Simulation summary

At the DFT (r2SCAN) level, cadmium selenide (CdSe) (P3₂21) shows a calculated band gap of 0.89 eV. Measurements on CdSe (P63mc) find a band gap of 1.7 eV (300 K).